First-principles data

* ScAl3 (Pm-3m), Co solute atom at an Al lattice site, coherent TB on (111),: RPBE on r2SCAN geometries (remark: not checked against measurements; this method finds another magnetic state) E_seg at the site nearest the fault plane, negative for binding -0.171 eV
* step in which adsorbed TiBr4 and adsorbed AlH3 react to give adsorbed AlH3Br and adsorbed TiBr3 on Al-terminated Al3Ti(110): RPBE//rev-vdW-DF2 (remark: the program warned about an electronic state) E_act vs. separately adsorbed reactants 0.55 eV
* a-InGaZnO4 (low density, 5.53 g/cc), Zn atom (with a share of the trapped electrons; neighbours O at 1.93 and 1.97 Å; nearest metal Ga at 2.34 Å; 1.66 Å from the defect) at an O vacancy (charge 0; the missing O was bonded to 2 Ga and 3 Zn; nearest metals Zn at 1.7 Å, Ga at 1.7 Å, Ga at 2.3 Å, Zn at 2.4 Å and Zn at 2.5 Å): HSE06 ΔSCF on r2SCAN geometries (remark: not checked against measurements; a learned potential made the glass) Zn 2p core-level shift (CLS) from the mean Zn binding energy in the pristine film 0.52 eV
* non-crystalline Al2O3 with 7.2 surface OH groups per square nanometer, 1,3-dimethylimidazol-2-ylidene adsorbed, cell footprint 1.11 nm², gas pressure set to 10 Pa: transition-state theory on optB88-vdW//r2SCAN+rVV10 (remark: not checked against measurements; one patch of a glass that a learned potential made; the slab has a lower form) log10 of the fractional coverage of physisorbed or chemisorbed intact molecules in equilibrium with the gas at 250 °C, not counting reactions 0.0
* amorphous MoO3 with 4.1 OH per nm² (a model of molybdenum's native oxide), reaction MoOCl4 → MoOCl3* + Cl*, 1.46 nm² cell: optB88-vdW//r2SCAN+rVV10 (remark: r2SCAN+rVV10 missed its lab check on barriers; from a constrained structure, not a true saddle; one patch of a glass that a learned potential made) activation barrier from the adsorbed state 0.66 eV, transition-state energy relative to the separated reactants -0.32 eV
* gas-phase reaction between SiH2I2 and SiH2 yielding the insertion product SiH3SiHI2: ωB97X-D3(BJ) length of the reacting Si–H bond in the first reactant 1.48 angstrom, Mayer bond order of the first reactant's reacting silicon–hydrogen bond 0.94, first reactant's Hirshfeld charge on silicon 0.24 e
* amorphous In-Ga-Zn oxide (In:Ga:Zn = 1:1:2), O atom (of a hydroxyl; neighbours Zn at 1.91 Å (which has 4 O), Zn at 2.05 Å (5 O); H at 0.966 Å; 0.97 Å from the defect) at interstitial H (charge -1; as a hydroxyl; nearest metals Zn at 2.5 Å, Zn at 2.6 Å, Ga at 2.9 Å, In at 3.4 Å and Ga at 3.5 Å): LAK on r2SCAN geometries (remark: such values missed their lab check; a learned potential made the glass; metals trap two of the electrons, and in HSE06 such forms are almost never as stable as charge +1; the sign means little, as η is near 1) ¹⁷O quadrupole coupling C_Q (eQV_zz/h) -7.21 MHz, EFG asymmetry parameter η 0.96
* diamond-cubic Ge (Fd-3m), iridium on a lattice site (Ir_Ge), net magnetization 1 μB (q = 0), 0 μB (q = -1): DD-r2SCAN (remark: the spin is unsure; the carrier changes its orbital on the way; from an extrapolated curve; such barriers missed their lab check, and real ones can be far lower) classical electron capture barrier at charge 0 from the configuration coordinate diagram 0.00 eV, classical hole-capture energy barrier from the crossing of the configuration-coordinate curves, initial charge -1 0.22 eV
* thermal ALD of Mo on Mo(110) from MoCp(CO)2(NO), then O2, then NH3, doses: 10 Pa for 2 s then 100 Pa for 10 s then 100 Pa for 10 s, with 5 s purges: a mean-field microkinetic model on RPBE//rev-vdW-DF2 (worse than guessing on published processes) (remark: this model missed its lab check; the model has no sink for the precursor's carbon, so any that stays limits growth; saturation is unsure, as dense layers rebuild the surface; self-limited growth, with solid Mo4O11 favoured) net Mo GPC at 400 °C 2.2 atoms/nm²
* free-standing rhombohedral (R3) HfO2(111) slab with 4 cation layers, surfaces labeled by the direction of P in the as-cut film, nothing adsorbed, axes of the 5.1 × 5.1 × 5.1 Å cell: r2SCAN+rVV10 (remark: not checked against measurements; the film left that phase as it relaxed, and what it became depends on the search) mean bond length of oxygen with 2 cation neighbours on the negatively polarised face 1.99 angstrom, mean atoms-in-molecules (AIM) charge per O atom bonded to 2 cations at the negative (P−) polar face -1.25 e, mean bond length of oxygen with 3 cation neighbours on the negatively polarised face 2.12 angstrom, mean atoms-in-molecules (AIM) charge per O atom bonded to 3 cations at the negative (P−) polar face -1.33 e, mean bond length of oxygen with 4 cation neighbours on the negatively polarised face 2.18 angstrom, mean atoms-in-molecules (AIM) charge per O atom bonded to 4 cations at the negative (P−) polar face -1.33 e
* gaseous IrOF3, name: trifluorooxoiridium: ωB97M-V//ωB97X-D3(BJ) spin multiplicity of the ground state 1
* gas-phase reaction BHMe2 → BMe2 + H: a collision-limit estimate on r2SCAN-D4//PBE0-D3(BJ) (remark: not checked against measurements) upper bound on log10(k∞/s⁻¹) at 200 °C -28.6, upper bound on log10(k∞/s⁻¹) at 300 °C -20.7, upper bound on log10(k∞/s⁻¹) at 400 °C -15.1
* clean (0001) surface of ruthenium, (cyclopentadienyl)tris(dimethylamido)hafnium adsorbed on a full inhibitor layer of trimethoxy(propyl)silane (bound by Si(nPr)(OMe)3 → SiC6H15O3* + ½ H2; 1.9 per nm²), less one molecule per cell,, 1.57 nm² of surface per supercell: optB88-vdW//r2SCAN+rVV10 (remark: not checked against measurements) adsorption energy of the intact molecule, negative when bound -1.78 eV
* bare Ta(110), ordered monolayer of the thiol C8H18S (R-SH → RS* + ½ H2, R = octyl), 4.35 molecules per nm², 1 per cell: rev-vdW-DF2 (remark: this kind of calculation missed its lab check; such changes were mostly too negative) ΔWF upon coating -2.42 eV
* dissociative electron attachment to gas-phase AlH(NH2) producing AlH⁻ and NH2: r2SCAN-D4//ωB97X-D3(BJ) (remark: not checked against measurements) thermochemical threshold at 0 K 2.83 eV
* c-Ge (Fd-3m) at a substitutional Ga doping level of 3.4×10²⁰ cm⁻³ (atomic fraction 0.781%), regularly spaced neutral dopants, constrained to the pristine r2SCAN cell, no SO coupling, CBM assigned to the L point: LAK on r2SCAN geometries (remark: not checked against measurements) energy separation of the Γ valley from the lowest conduction band minimum in the undoped crystal 0.032 eV, doping-induced change in the conduction valley offset EΓ − Ec 0.001 eV, undoped-host conduction valley offset from the CBM at 0.81 along Γ→X 0.301 eV, change in E_valley − Ec on doping for the conduction valley at k = 0.81 ΓX -0.002 eV
* gas-phase reaction Hf(CH3O)3Cp + Si(OH)(CH3)(OSiH3)2 → Hf(OSi(CH3)(OSiH3)2)(CH3O)3 + CpH, second reactant: a molecular model of a silanol beside a methyl; surface modeled: a low-k organosilicate: transition-state theory with Eckart tunneling on PW6B95-D3(BJ)//ωB97X-D3(BJ) (remark: not checked against measurements; another of the model's groups binds in the highest saddle, which may lie too low) log₁₀ of the second-order rate constant (cm³ molecule⁻¹ s⁻¹) in the infinite-pressure limit at 100 °C -21.8, log₁₀ of the second-order rate constant (cm³ molecule⁻¹ s⁻¹) in the infinite-pressure limit at 200 °C -21.1, log₁₀ of the second-order rate constant (cm³ molecule⁻¹ s⁻¹) in the infinite-pressure limit at 300 °C -20.6, log₁₀ of the second-order rate constant (cm³ molecule⁻¹ s⁻¹) in the infinite-pressure limit at 400 °C -20.3
* amorphous In-Ga-Zn-O (In:Ga:Zn = 4:2:3), O atom (bonded to 2 In and 2 Zn; 2.94 Å from the defect) at interstitial H (charge -1; as a hydroxyl; nearest metals In at 2.4 Å, In at 2.5 Å, Ga at 2.9 Å, Ga at 2.9 Å and In at 3.1 Å): r²SCAN (remark: such values missed their lab check; a learned potential made the glass; it may ionize in a larger cell; metals trap two of the electrons, and in HSE06 such forms are almost never as stable as charge +1; includes a lasting rearrangement of the glass; the sign means little, as η is near 1) ¹⁷O quadrupole coupling C_Q (eQV_zz/h) 1.71 MHz, EFG asymmetry parameter η 0.90
* the first intermediate in the aqueous cleavage of the Si-N bond of Si(NHSiH3)3-NH2 (a cluster model of silicon nitride) by water (helped by acetic acid), 3 further explicit waters, etchant at 1 mol/L, associative path; at this point: adduct: B3LYP-D4/C-PCM Si(central)–N(leaving) bond length 2.014 angstrom, new-bond length d(Si–O) 1.869 angstrom, new bond–leaving group bond angle 176 degrees
* aqueous oxidation of the Si-Si bond of Si(SiH3)2(OH)-SiH3 (a cluster model of silicon) by peracetic acid with HF, 3 further explicit waters, etchant at 1 mol/L, its parts already together, an alternative to the lowest path found, one-step oxidation: PBE0-D3(BJ)/SMD//B3LYP-D4 (remark: this method missed its lab check) ΔG‡ at 25 °C (maximum rise in G from the reactants or any prior minimum) 78.8 kJ mol⁻¹
* O vacancy in a sandwich of monoclinic HfO2(001) between TaN(001) electrodes, mixed Hf/Ta site (2 Hf, 1 Ta), 1.9 Å from the electrode's outermost plane at interface 2, 7.5×10¹³ cm⁻²: HSE (remark: one site in one model; includes another atom's leaving its site; only its sign was checked against measurements) change in electron barrier height, ΔΦB,n (positive = higher EWF) -0.08 eV
* the aqueous cleavage of the Si-N bond of Si(NH2)2F-NHSiH3 (a cluster model of silicon nitride) by H3PO4, 6 further explicit waters, etchant at 1 mol/L, associative path: r2SCAN-D4/SMD//B3LYP-D4 (remark: this method missed its lab check; the change with temperature is unreliable; probably overstates the barrier, as another protonated group would leave first; ωB97M-V's Si-N barriers are far below those from measured etch rates) log10 of the Eyring rate constant per bond (s⁻¹) at 80 °C and 1 M etchant 7.9, log10 of the Eyring rate constant per bond (s⁻¹) at 160 °C and 1 M etchant 9.0
* amorphous In-Ga-Zn-O (In:Ga:Zn = 1:4:1), Ga atom (neighbours O at 1.83, 1.86, 1.88 and 1.91 Å; nearest metal Ga at 2.99 Å; 3.99 Å from the defect) at an O vacancy (charge +2; the missing O was bonded to 1 In and 2 Ga; nearest metals Ga at 2.6 Å, In at 2.7 Å, Ga at 3.1 Å, Ga at 3.3 Å and Zn at 3.4 Å): r²SCAN (remark: not checked against measurements; a learned potential made the glass; includes a lasting rearrangement of the glass; without the cell's charged background, about 0.2 eV higher per unit of positive charge; with the core hole its sign may differ) initial-state Ga 1s binding energy relative to the average for gallium in the defect-free film 0.37 eV, Ga 1s BE shift (initial state only, same atom, defective minus pristine) 0.22 eV
* gas-phase reaction TaMe2 → TaMe + Me: CCSD(T)//PBE0-D3(BJ) (remark: a ground state's spin is unsure) bond dissociation energy at 298 K (as an enthalpy) 293.8 kJ mol⁻¹